Computed values

- K$_2$VNbO$_6$ (space group Pm): MACE-MPA-0 (machine-learned potential) (remark: doubtful) V/N 15.1 Å3/atom
- NbNi$_9$Al$_2$ (space group P4/mmm): DFT (r2SCAN) V/N 11.3 Å3/atom